Crystal  Symmetry  Case  Functional  Result
Ta5W5Au4  Cmmm  -  DFT (r2SCAN)  net magnetization 0.00 μB/atom
cubic Nb6SiSb  Pm-3  -  DFT (r2SCAN)  net magnetization 0.00 μB/atom
orthorhombic Y3O2  Immm  -  DFT (r2SCAN)  density 5.63 g/cc; E_hull (compound itself excluded from the hull) 186 meV/atom; atomisation energy per atom 6.00 eV per atom; electronic density of states at the Fermi level N(E_F) 0.55 per eV per atom
rhombohedral SrNbF6  R-3m  -  DFT (r2SCAN)  density 2.89 g/cc; E_hull (compound itself excluded from the hull) 62 meV/atom; atomisation energy per atom 5.31 eV per atom
monoclinic Ba6Ti3O10(O2)2  C2/c  -  hybrid DFT (HSE06)  theoretical direct band gap 3.35 eV
Hf4TiN5  R-3m  -  DFT (r2SCAN)  formation energy from the elements -1.88 eV per atom
Ag3BiCu3O8  C2/m  -  DFT (r2SCAN)  mean atomic volume 15.0 Å³/atom
tetragonal Mg3In4Ga  I4/mmm  (110) face  DFT (r2SCAN)  γ_surf 0.53 J m-2